Calculated properties

Formula & Space group & Case & Theory & Remark & Result & measured \\
\hline
HfNTi & #65 & SL with (m, n) = (1, 1) & SevenNet-l3i5 (machine-learned potential) & - & enthalpy of formation -1.30 eV/atom & - \\
zirconium disulfide & - & 2D sheet & HSE & - & IP 7.05 eV & - \\
wurtzite aluminum nitride & #186 & - & revPBE & - & computed Eg 4.06 eV & band gap = 6.23 eV (300 K) \\
SSeW & - & 2D sheet, 180°-twisted bilayer with S in the hollow position & LDA & doubtful & E_vac − E_CBM 3.59 eV & - \\
InGaS2 & - & sheet, two layers, parallel, S over S & LDA & doubtful & E_vac − E_CBM 4.61 eV & - \\
ILuPTl & - & 2D sheet, double layer, interlayer rotation 180°, Tl at the Lu top site & vdW-DF-cx & doubtful & E_vac − E_CBM 4.09 eV & - \\
GeSi3TaW & #8 & - & PET-MAD-S 1.6 (machine-learned potential) & - & G_VRH 142.3 GPa; E_Hill 333.2 GPa; ω_max(Γ) of the simulation cell 366.5 cm-1; ν (Hill average) 0.171; longitudinal sound velocity vl (polycrystalline) 5.950 km/s; shear sound speed (polycrystalline) 3.748 km/s & - \\
Be4CuMg & #216 & - & GGA-PBE & - & crystal density 3.367 g/cc; mean nearest-neighbor separation 2.322 Å; lattice constant a 6.253 Å; average bond length from Mg to its 16 closest atoms 2.623 Å & - \\
molybdenum ditelluride & - & 2D sheet, 180°-twisted bilayer with Te in the hollow position & rev-vdW-DF2 & - & computed Eg 1.08 eV & - \\
CuAu-type GaInP2 & - & - & GGA-PBEsol & - & directional harmonic mean hole mass ⟨1/mh*⟩⁻¹ 0.160 m_e & - \\
In2SSe & - & 2D sheet, double layer, interlayer rotation 180°, S at the In top site & PBE+D3(BJ) & - & lattice constant a 3.947 Å; mean nearest-neighbor separation 2.596 Å; separation of the outermost nuclei along the surface normal 13.53 Å; center-to-center interlayer distance 8.247 Å & - \\
CuGaSSe & #81 & SL with (m, n) = (2, 2) & BLYP & doubtful: it includes the strain energy of another functional's geometry & enthalpy of formation -0.54 eV/atom & - \\
HfTiTa2N4 & P2/m & - & SevenNet-0 (machine-learned potential) & - & average volume per atom 10.7 Å³/atom & - \\
CuAuAgIn & P4/mmm & 1 + 1 superlattice & r²SCAN & doubtful: it includes the strain energy of another functional's geometry & enthalpy of formation -0.04 eV/atom & - \\
MoTaW6 & #166 & SL with (m, n) = (2, 2) & GGA-PBE & - & electronic density of states near the Fermi level (within about 0.4 eV) 0.440 states/eV per atom & - \\
PtSSe & - & 2D sheet, double layer, interlayer rotation 180°, S at the Pt top site & HSE & - & computed Eg 1.32 eV & - \\
MgN4Si2Sn & #8 & - & r²SCAN & - & directional harmonic mean hole mass ⟨1/mh*⟩⁻¹ 0.961 m_e & - \\
Al2LaO6Y & #155 & SL with (m, n) = (1, 1) & GGA-PBEsol & - & enthalpy of formation -3.40 eV/atom & - \\
AgAl2Cu3Ni2 & #25 & - & SevenNet-l3i5 (machine-learned potential) & - & B0 132 GPa & - \\
antimony telluride & - & 2D sheet, double layer, interlayer rotation 180°, Te at the Sb top site & r²SCAN & doubtful & IP 4.73 eV & - \\
CuNiRh & #156 & - & r²SCAN & - & net magnetization 0.45 μB/atom & - \\
indium monotelluride & - & 2D sheet, bilayer, parallel stacking, Te above a hollow site & PBE+D3(BJ) & - & interlayer binding energy Eb of the two sheets 0.302 J/m2 & - \\
CuAu-ordered Ga2AsP & P-4m2 & 1 + 1 superlattice & LDA & - & G_VRH 48.62 GPa; E_Hill 122.2 GPa; ν (Hill average) 0.257; calculated Vickers hardness (empirical relation) 7.341 GPa; longitudinal sound velocity vl (polycrystalline) 5.558 km/s; shear sound speed (polycrystalline) 3.178 km/s & - \\
CdSSeTe2Zn3 & #156 & SL with (m, n) = (3, 3) & LDA & - & crystal density 5.650 g/cc; mean nearest-neighbor separation 2.469 Å; lattice constant a 4.092 Å; lattice parameter c 41.03 Å; average bond length from Se to its 4 closest atoms 2.468 Å; average bond length from S to its 4 closest atoms 2.429 Å & - \\